DFT results

ABW-type AlCsSiO4, +3.6% shear deformation between [010] and [001] / PBEsol / mean distance to the closest neighbouring atom: 1.853 Å / shortest center-to-vertex distance in the Al coordination polyhedron: 1.741 Å / longest Al bond length in the first coordination shell: 1.776 Å